{"compound": "cubic LuVO3", "space_group": "Pm-3m, No. 221", "system": "on the lattice of PrVO3", "method": "SCAN", "remark": "doubtful", "net magnetic moment [μB/atom]": 0.40}
{"compound": "Fe3CoPt3Ni5", "space_group": "Pmm2", "system": "+2% biaxial strain in the (001) plane", "method": "DFT (PBEsol)", "net magnetic moment [μB/atom]": 1.22}